DFT results

crystal; case; functional; remark; result
Si(100)-(2×1) with the dangling bond of each dimer atom saturated by H; "band of the antisymmetric N-C stretch of CH3 bonded to N (mixed with the rock of CH3 bonded to N; 2 modes per cell) at the reacting site after the step Si-H* + HfCp(NMe2)3 → Si-Hf(C5H5)(NMe2)2* + HNMe2, 1.2 nm² surface cell"; rev-vdW-DF2; the product may have lower forms; harmonic wavenumber (intensity-weighted mean) 1146 cm-1
α-cristobalite SiO₂(101) with a single-silanol density of 4.9 nm⁻²; "band of the C-C stretch of CH3 bonded to C (mixed with the rock of CH3 bonded to C; 2 modes per cell) at the reacting site after the step O-H* + Mo(NtBu)2(NMe2)2 → O-Mo(NtBu)2(NMe2)* + HNMe2, 1.6 nm² surface cell"; r2SCAN+rVV10; "such values missed their lab check in r2SCAN+rVV10; the product may have lower forms"; "harmonic wavenumber (intensity-weighted mean) 813 cm-1; harmonic wavenumber with D in place of H 704 cm-1"